Calculated properties

According to transition-state theory on rev-vdW-DF2//r2SCAN+rVV10, the reaction O-H* + HfCl4 → O-HfCl3* + HCl at a full inhibitor layer of benzenethiol (bound by PhSH + OH* → C6H5S* + H2O; 4.2 per nm²) on non-crystalline HfO₂ with 6.7 surface OH groups per square nanometer (1.19 nm² supercell, gas pressure 10 Pa) (remark: not checked against measurements; from a constrained structure, not a true saddle; one patch of a glass that a learned potential made; other bonds change too; with estimated vibrations) has a common logarithm of the net per-site reaction rate in s⁻¹ at 150 °C, competition from other reactions ignored of -19.0, a common logarithm of the net per-site reaction rate in s⁻¹ at 250 °C, competition from other reactions ignored of -15.6 and a common logarithm of the net per-site reaction rate in s⁻¹ at 350 °C, competition from other reactions ignored of -13.3.
At the B2GP-PLYP-D3(BJ)//ωB97X-D3(BJ) level, gaseous Ru(C2H4) (name: (ethylene)ruthenium) (remark: the singlet is spin-contaminated, so the true gap is probably about twice this) shows a singlet–triplet electronic energy gap (ES − ET) of 0.32 eV.